* PbGe2SeTe2 (Cm): HSE06@PBE theoretical Eg 0.69 eV
* Na2IrF6 (sodium hexafluoroiridate(IV)) (P-31m), under biaxial strain of +0.5% in the (0001) plane: MACE-MPA-0 (machine-learned potential) strain energy 0.142 meV per atom, average in-plane stress (tensile positive) 0.315 GPa
* Mn2Fe3Pt2Ni (Pmm2), at a pressure of 6 GPa: r2SCAN meta-GGA (remark: not the ground state) total magnetic moment per atom 2.30 Bohr magnetons per atom
* Mg2GdCu (I4/mmm): HSE12s compression modulus 43 GPa
* MgLa2CoAg (P4/mmm): MACE-MPA-0 (machine-learned potential) compression modulus 38 GPa
* Ti4AuAsC2 (P-6m2): MACE-MPA-0 (machine-learned potential) volume 13.6 Å³ per atom
* C9H8BrNTe (P-1): rVV10 harmonic average of the effective mass of holes over crystal directions 2.642 m_0, shear modulus (VRH average) 5.22 GPa, E_Hill 13.61 GPa, Poisson's ratio (Voigt–Reuss–Hill average) 0.303
* NiAgGa4 (P4/mmm): WC near-Fermi-level density of states (DOS, window half-width ≈ 0.2 eV) 0.364 states/eV per atom